Calculated properties

Crystal & Space group & System & Functional & Remark & Vacuum work function [eV] \\
\hline
SnCoGe & F-43m & (110) surface, 10.4 Å film & r²SCAN+rVV10 & - & 4.7 \\
MnAuCuAl (110) surface & F-43m & 8.6 Å thick film & r2SCAN meta-GGA & doubtful & 4.6 \\
RhAl$_3$ (0001) surface & P6$_3$/mmc & 11.6 Å thick film & r²SCAN+rVV10 & - & 4.0 \\
MoCr$_4$ (100) surface & I4/m & 16.1 Å thick film & MS0 & - & 4.3 \\
Hf$_2$IrSi$_2$ & - & (100) slab, around 8 Å in thickness, indices relative to the ordered structure's axes & DFT (PBEsol) & - & 4.4 \\
RbKN$_4$ (010) surface & C2/m & 4.4 Å thick film & r2SCAN meta-GGA & - & 1.3 \\
NiCu3 & P4/mmm & (110) surface, 5.3 Å film & HISS & - & 4.6 \\
NiAg$_8$ (110) surface & I4/mmm & 12.0 Å thick film & HSE06 hybrid DFT & - & 4.2 \\
RhPt (100) surface & P4/nmm & 10.9 Å thick film & r2SCAN meta-GGA & - & 4.9 \\
MgZrSn & - & (001) film, about 8 Å thick (on the ordered crystal's own axes) & HSE06 hybrid DFT & - & 4.3 \\
TaNiP & Pnma & (100) surface, 12.1 Å film & r2SCAN meta-GGA & - & 5.0 \\
Ag$_6$Al (101) surface & I4/mmm & 8.7 Å thick film & vdW-DF3-opt2 & - & 4.5 \\